Computed values

According to r²SCAN, Ir substituting for Mg in MgGeP2 (space group I-42d) (1 in 10) has an a-axis length of 5.747 Å, a cell parameter along the c axis of 10.53 Å, a ⟨dNN⟩ (dopant site, 4-fold coordination) of 2.294 Å and an atomic volume change ΔΩ/Ω0 of -1.419 %.
At the HSE06 level, the (100) facet of Zr4NiCu (space group I422) (6.5 Å thick) shows a DOS within ~0.2 eV of EF of 0.899 states/eV per atom.
At the r²SCAN level, alpha-vanadia (space group Pmmn) shows an a-axis length of 3.541 Å, a unit-cell edge length b of 11.52 Å and a cell parameter along the c axis of 4.371 Å. Experimentally, it has a = 11.51, c = 4.37 Å (single crystal, on the paper's own axes).
According to r²SCAN, Sr2GeAs2 (space group P21/c) has an enthalpy of formation of -1.04 eV per atom.
According to HSE12s+SOC, the (001) surface of SrGeN2 (space group P21/c) (5.2 Å film) has a theoretical band gap Eg of 2.35 eV.
At the PBEsol level, the (10-10) facet of B8 aluminum monophosphide (12.4 Å thick) shows a work function Φ of 5.69 eV.
At the LDA level, In3Al3SeSTe4 (space group Cm) (remark: doubtful: it includes the strain energy of another functional's geometry) shows an enthalpy of formation of -0.38 eV per atom.
At the r²SCAN level, Ca-site Sr (11-fold site) in Ca2AuGe2 (space group C2/m) (1 out of 12) shows an energy of substitution of 0.15 eV.
According to r²SCAN, Mg-site Zn in Rb2MgMnF6 (space group P4/mmm) (1 out of 4) (remark: not the ground state) has an a-axis length of 5.865 Å, a cell parameter along the c axis of 4.159 Å, a ⟨dNN⟩ (dopant site, 6-fold coordination) of 2.059 Å and an atomic volume change ΔΩ/Ω0 of 0.418 %.
According to r²SCAN, Ni-site Mn in tetrataenite (NiFe) (1 out of 16) has a DOS within ~0.4 eV of EF of 0.639 states/eV per atom, a spin polarization around the Fermi energy of -57.12 %, a total magnetization of the cell of 59.18 μ_B and a largest local spin magnetic moment μ_spin of 3.529 μ_B.
According to HSE06, Ba2Mg2AsPH2 (space group P31m) has an enthalpy of formation of -0.92 eV per atom.
According to mBEEF, Be substituting for Al (site 1 of 3) in Ga3Al3As5Sb (space group Pm) (1 in 12) has a theoretical largest eigenvalue gap in the neighborhood of the Fermi level of 0.791 eV and a theoretical highest occupied to lowest unoccupied eigenvalue gap of 0.000 eV.
At the HISS level, the (010) facet of FeBi2F8 (space group C2/m) (3.7 Å thick) shows a magnetic moment per atom of 0.36 Bohr magnetons per atom.
According to r²SCAN, the (10-11) facet of Mg3Ni2In2 (space group R-3m) (11.5 Å thick) (remark: doubtful: the cells may differ in a second way, such as a distortion that only some of them made, so their differences needn't come from the stated change) has a surface energy γ of 0.98 J/m².
At the HSEsol level, the (001) facet of CsYbI3 (space group Pnma) (4.2 Å thick) (remark: 4f levels left out) shows a theoretical lowest direct bandgap of 4.071 eV.
According to HSE06, Rh substituting for Zn in Ag2ZnSiO4 (space group Pc) (1 in 4) (remark: doubtful: two programs disagree under PBEsol) has a largest local spin magnetic moment μ_spin of 2.110 μ_B.
According to r²SCAN, Pt-site Ir in L12 Pt3Ag (space group Pm-3m) (1 out of 24) has a DOS within ~0.4 eV of EF of 0.801 states/eV per atom.
According to OFR2, copper germanium selenide (Cu2GeSe3) (space group Cmc21) (remark: doubtful: the gap is so narrow that the bands may be crossed or inverted) has a theoretical band gap Eg of 0.08 eV. In experiments on Cu2GeSe3 (tetragonal), the band gap is 0.79 eV (77 K, photoconductivity).
According to LDA, the (100) surface of SrCaSi4 (space group I-4m2) (10.8 Å film) (remark: doubtful) has a DOS within ~0.2 eV of EF of 0.366 states/eV per atom.
According to HSE06, neutral interstitial S in Pb2CdSn2S5 (space group C2/m) (periodic cell with 30 atoms) has a maximum host-atom displacement Δr_max of 0.826 Å.
At the HSE06 level, B2AsP (space group Pmc21) shows a theoretical band gap Eg of 1.51 eV.
At the MGGAC level, a two-dimensional crystal of ZrS2Br2 (space group P-1) (1L) shows a theoretical band gap Eg of 2.06 eV.
According to r2SCAN+SOC, Si-site Pb in HfCu2Si2 (space group I4/mmm) (1 out of 10) has a DOS within ~0.4 eV of EF of 0.274 states/eV per atom.
At the v2-sregTM level, the (110) facet of HfMnIr2 (space group Fm-3m) (8.9 Å thick) shows a work function Φ of 4.60 eV.